First-principles data

When hexagonal CsFe2O4 (P-62c, #190) is calculated with r2SCAN+U, the crystallographic density D_x is 3.97 g/cm^3 and the decomposition energy (negative if stable) is 110 meV atom⁻¹.

When tetragonal CoCsS2 (I-42d, #122) is calculated with r2SCAN meta-GGA, the crystallographic density D_x is 4.00 g/cm^3, the decomposition energy (negative if stable) is 72 meV atom⁻¹, the cohesive energy is 3.62 eV/atom and the Fermi-level density of states is 0.22 per eV per atom.

When Na2NiS2 (Ibam) is calculated with r2SCAN meta-GGA, the crystallographic density D_x is 2.83 g/cm^3, the decomposition energy (negative if stable) is 38 meV atom⁻¹ and the cohesive energy is 3.47 eV/atom.

We ran DFT (PBE) on tetragonal F6NaNb (P42nm, #102) and found that its crystallographic density D_x is 2.64 g/cm^3, its decomposition energy (negative if stable) is 27 meV atom⁻¹ and its cohesive energy is 5.00 eV/atom.

We ran r2SCAN meta-GGA on tetragonal CoPTa4 (P4/mcc, #124) and found that its crystallographic density D_x is 14.58 g/cm^3, its decomposition energy (negative if stable) is 108 meV atom⁻¹, its cohesive energy is 7.13 eV/atom and its Fermi-level density of states is 0.49 per eV per atom.

When monoclinic CrO3Ti (P2/m, #10) is calculated with r2SCAN+U, the crystallographic density D_x is 4.51 g/cm^3.

We ran r2SCAN meta-GGA on rhombohedral Ba2Cl2LiN (R3m, #160) and found that its crystallographic density D_x is 3.90 g/cm^3, its decomposition energy (negative if stable) is 85 meV atom⁻¹ and its cohesive energy is 3.88 eV/atom.

When Hf5BAs3 (P63/mcm) is calculated with r2SCAN+rVV10, the crystallographic density D_x is 12.45 g/cm^3, the decomposition energy (negative if stable) is 70 meV atom⁻¹, the cohesive energy is 6.42 eV/atom and the Fermi-level density of states is 0.29 per eV per atom.